Simulation summary

With HSE06, we obtain for Cu3PTe4 in P-43m a computed bandgap energy of 0.00 eV.

Calculations on CaLaAg2As2 in P-3m1, trigonal (at the lattice parameters of CaLaPd2As2) with HSE06 yield a computed bandgap energy of 0.00 eV.

Calculations on Cs2SeI4 in I4/mmm, tetragonal (biaxially strained by +2.4% in the (001) plane) with optB88-vdW yield a computed bandgap energy of 1.37 eV.

Calculations on Li2Ta2SeS3 in P3m1, trigonal (+1.5% strain applied along the [1-100] axis) with HSE06 yield a computed bandgap energy of 1.09 eV.

With r²SCAN+rVV10, we obtain for Ba2GaTaO6 in Fm-3m, cubic a computed bandgap energy of 4.46 eV.

Experimentally, As2SSe2 (amorphous) has an optical gap of 1.94 eV. With AK13, we obtain for As2SSe2 in C2/m, monoclinic a computed bandgap energy of 1.13 eV.

With PBEsol, we obtain for KLi2Sb in Fm-3m, cubic a computed bandgap energy of 1.45 eV.

Calculations on SrLaAg2Si2 in P-3m1 with HISS+SOC yield a computed bandgap energy of 0.00 eV.

When unstrained BeSe (F-43m) is measured, the band gap is 4.0 eV. Calculations on wurtzite beryllium selenide (under +3% shear between [1-100] and [11-20]) with HSE06 yield a computed bandgap energy of 3.99 eV.

With HSE06, we obtain for SnGeTe2 in Pm (remark: doubtful) a computed bandgap energy of 0.29 eV.

With HSE06, we obtain for La3As2Se in Immm, orthorhombic (at the lattice parameters of La3As2S) a computed bandgap energy of 0.00 eV.

Calculations on BiAlO3 in R3c, rhombohedral (at the lattice parameters of InAlO3) with PBEsol yield a computed bandgap energy of 2.72 eV.

With rSCAN, we obtain for HfV3N4 in Pmm2, orthorhombic (at the lattice parameters of HfNb3N4) a computed bandgap energy of 0.00 eV.

Calculations on NaAlTe2 in C2, monoclinic with r2SCAN yield a computed bandgap energy of 2.53 eV.

With HSE06, we obtain for MgCd3SeTe3 in P3m1, trigonal a computed bandgap energy of 1.41 eV.

With RS-DDH, we obtain for InAsO3 in R3m, rhombohedral a computed bandgap energy of 5.31 eV.